With PBEsol ΔSCF on r2SCAN geometries, we obtain for P on Si's site next to a vacancy of N in beta-Si3N4 (space group P63/m) (charge +2, on the N site with 3 Si at 1.73 to 1.74 Å, atom: P with 3 N at 1.68 to 1.72 Å, part of the defect) (remark: such values missed their lab check, which had only other elements) a P 2p XPS chemical shift vs. P on the Si site (q = +1) of -0.89 eV.
With PBEsol ΔSCF on r2SCAN geometries, we obtain for P on the N site (PN) in wurtzite gallium nitride (charge 0, atom: P with 4 Ga at 2.20 to 2.21 Å, part of the defect) (remark: such values missed their lab check, which had only other elements) a P 2p XPS chemical shift vs. P on the Ga site (q = +2) of -5.73 eV.